{"formula": "Ta₅Cu₄Ge₄", "sg": "I4/m", "xc": "r²SCAN", "electronic density of states at the Fermi level N(E_F) [per eV per atom]": 0.26}
{"formula": "Sr₂ZnGeN", "sg": "P2₁/m", "xc": "r²SCAN", "EFG tensor eigenvalue V_zz for Zn [×10²¹ V/m²]": -13.3, "quadrupole asymmetry parameter for zinc": 0.62, "magnitude of the Zn quadrupole coupling constant [MHz]": 39.4, "frequency of the uppermost Zn NQR line [MHz]": 11.1, "EFG tensor eigenvalue V_zz for Ge [×10²¹ V/m²]": 15.7, "quadrupole asymmetry parameter for germanium": 0.28}
{"formula": "LaCuSn3", "sg": "Cmmm", "xc": "r²SCAN", "number of electrons in occupied 5d states per La atom": 2.3, "occupied La 5d band center relative to the Fermi level [eV]": -2.47, "number of electrons in occupied 4f states per La atom": 0.2, "occupied La 4f band center relative to the Fermi level [eV]": -1.60, "number of electrons in occupied 3d states per Cu atom": 9.7, "occupied Cu 3d band center relative to the Fermi level [eV]": -3.93}
{"formula": "Hf₄Zr₃", "sg": "P6₃/m", "xc": "r²SCAN", "interband part of Im ε(ω) at a photon energy of 3 eV": 18, "interband part of Im ε(ω) at a photon energy of 5 eV": 7.1}
{"formula": "Ca3HfZr2N6", "sg": "C2/m", "xc": "r²SCAN", "shear modulus of elasticity [GPa]": 136, "modulus of elasticity in tension [GPa]": 325, "Poisson's ratio σ": 0.19, "calculated density [g/cc]": 5.93, "bulk modulus (K) [GPa]": 177, "universal elastic anisotropy index": 0.07}
{"formula": "NaGaPH", "sg": "P3m1", "xc": "r²SCAN", "effective mass of electrons [m₀]": 0.32}
{"formula": "MgRhAu₂", "sg": "P4/mmm", "xc": "r²SCAN", "reflectivity at 450 nm [%]": 54, "reflectivity at 550 nm [%]": 57, "reflectivity at 633 nm [%]": 58, "reflectivity at 650 nm [%]": 58}
{"formula": "Co₂IrPt", "sg": "R3̄m", "xc": "r²SCAN", "average Bader volume per Co atom [Å³]": 10.5, "average Bader volume per Ir atom [Å³]": 15.6, "average Bader volume per Pt atom [Å³]": 15.9}
{"formula": "ZrSiSe", "sg": "P4/nmm", "xc": "HSE", "computed band gap [eV]": 0.00}
{"formula": "CeInOS₂", "sg": "P4/nmm", "xc": "HSE", "max. abs. magnetic moment per Ce atom (within atomic spheres) [Bohr magnetons]": 0.84}
{"formula": "CrZn₂Ga", "sg": "P4/mmm", "xc": "r²SCAN", "magnitude of the Zn quadrupole coupling constant [MHz]": 6.81, "frequency of the uppermost Zn NQR line [MHz]": 1.99, "EFG tensor eigenvalue V_zz for Ga [×10²¹ V/m²]": 4.43, "quadrupole asymmetry parameter for gallium": 0.19, "magnitude of the Ga quadrupole coupling constant [MHz]": 18.3, "frequency of the uppermost Ga NQR line [MHz]": 9.21}
{"formula": "LiGdHgPb", "sg": "F-43m", "xc": "r²SCAN", "modulus of the Gd atomic spin moment with SO coupling [Bohr magnetons]": 7.12}
{"formula": "V3IrPt2", "sg": "Imma", "xc": "r²SCAN", "spontaneous magnetization [T]": 0.016, "electron spin polarisation at ε_F [%]": -4}
{"formula": "KFe(CO₃)₂", "sg": "R3̄", "xc": "r2SCAN+U", "average iron spin moment with its induced spin polarisation included [Bohr magnetons]": 5}
{"formula": "RbIn₄", "sg": "I4/mmm", "xc": "r²SCAN", "Fermi-level DOS projected onto In 5s orbitals (per eV per In atom)": 0.039, "Fermi-level DOS projected onto In 5p orbitals (per eV per In atom)": 0.29}
{"formula": "La₃MnGaSe₇", "sg": "P6₃", "xc": "r2SCAN+rVV10", "EFG tensor eigenvalue V_zz for La [×10²¹ V/m²]": 8.48, "quadrupole asymmetry parameter for lanthanum": 0.93, "magnitude of the La quadrupole coupling constant [MHz]": 42.2, "frequency of the uppermost La NQR line [MHz]": 8.21, "EFG tensor eigenvalue V_zz for Mn [×10²¹ V/m²]": -0.37, "quadrupole asymmetry parameter for manganese": 0.00}
{"formula": "LaPtTl", "sg": "P-62m", "xc": "r²SCAN", "L*": 77, "colour parameter a*": 3, "CIELAB b*": 6, "C*_ab": 7}
{"formula": "SrFeF₅", "sg": "C2/c", "xc": "r2SCAN+U", "number of electrons in occupied 3d states per Fe atom": 5.5, "centroid of the occupied Fe 3d PDOS (E_VBM = 0) [eV]": -5.17, "number of electrons in occupied 2p states per F atom": 5.7, "centroid of the occupied F 2p PDOS (E_VBM = 0) [eV]": -2.13}
{"formula": "ScPuS₃", "sg": "Pnma", "xc": "r²SCAN", "E_form [eV/atom]": -2.17}
{"formula": "Ca₂P₂O₇", "sg": "C2/m", "xc": "r²SCAN", "E_form [eV/atom]": -2.98, "experiment": "Ca2P2O7 (SOL-A): formation enthalpy = -3.144 eV/atom (298 K)"}
{"formula": "Bi₃Ni₁₈AsS₁₆", "sg": "I4/mmm", "xc": "r²SCAN", "computed band gap [eV]": 0.00}
{"formula": "YSc2Al", "sg": "Immm", "xc": "r²SCAN", "number of electrons in occupied 4d states per Y atom": 2.2, "occupied Y 4d band center relative to the Fermi level [eV]": -1.32, "number of electrons in occupied 3d states per Sc atom": 1.8, "occupied Sc 3d band center relative to the Fermi level [eV]": -0.92, "number of electrons in occupied 3p states per Al atom": 2.5, "occupied Al 3p band center relative to the Fermi level [eV]": -1.93}
{"formula": "Mg₂CoCr₃S₈", "sg": "R3̄m", "xc": "r²SCAN", "E_form [eV/atom]": -1.11}
{"formula": "FePd", "sg": "P4/nmm", "xc": "r²SCAN", "remark": "metallic, and in good metals electrons carry most of the heat", "bulk modulus divided by modulus of rigidity": 3.42, "P-wave velocity V_P [km/s]": 4.93, "sound velocity v_T (shear mode) [km/s]": 2.26, "average sound velocity [km/s]": 2.55, "Θ_D [K]": 317, "minimum lattice thermal conductivity κ_min [W/m-K]": 0.92}